compound & system & method & bond distance between the boron centre and the carboxyl O donor atom [angstrom] & bond distance between the boron centre and the ligand's amine N atom [angstrom] & shortest bond distance r(B–OH) [angstrom] & longest B–OH bond [angstrom] \\
\hline
uncharged aqueous species [B(C2H4NO2)(OH)2] & tetrahedral, singlet, ligand bound by 1 amine N and 1 carboxyl O; ligand, in any protonation state: glycinate & B3LYP-D4/C-PCM with no outer waters & 1.524 & 1.637 & 1.423 & 1.428 \\